DFT results

Task: estimate the r2SCAN+D4 result for hexagonal Sb₂Te (P3̄m1).
Answer: enthalpy of formation 0.03 eV/atom